heavily bismuth-doped ZnO (P63mc, 6.25% of the zinc replaced, 2.6×10²¹ dopant atoms/cm³), periodic array of neutral dopants, at the undoped r2SCAN lattice, no spin-orbit coupling; TASK on r2SCAN geometries (remark: not checked against measurements); mean energy of the Bi p level in the conduction band (above the valence band edge): 4.55 eV; bottom of the Bi p level in the conduction band (above the valence band edge): 3.86 eV; top of the Bi p level in the conduction band (above the valence band edge): 5.51 eV; filling of the Bi p level in the conduction band: 0.0 %; share on Bi of the Bi p level in the conduction band: 38 %